Computed values

r2SCAN+rVV10 gives N,N'-diisopropylacetamidine adsorbed on α-cristobalite SiO2(101) with 4.9 single silanols per nm² (0.61 intact molecules per nm²) a smallest H-acceptor separation among surface-donated O-H···N hydrogen bonds of 1.61 Å and a largest C-N bond length change upon adsorption of 0.025 Å.